Computed values

With DFT-PBE, we obtain for the TaWN2 (100) surface [Imm2] (film 8.8 angstroms in thickness) an E_surf of 2.20 J/m^2. With BLYP, we obtain for the (100) surface of V2RuCoSi2 [Pmn21] (7.4 Å film) a density of states N(E) averaged over approximately EF ± 0.2 eV of 0.848 states/eV per atom. With TPSS, we obtain for the V_Y (q = 0) defect in AlB2-type YB2 (calculated in a cell of 24 atoms) a density of states N(E) averaged over approximately EF ± 0.4 eV of 0.314 states/eV per atom. With MACE-MPA-0 (machine-learned potential), we obtain for Ag2Cr3Se5STe [P31m] a formation enthalpy of -0.31 eV per atom.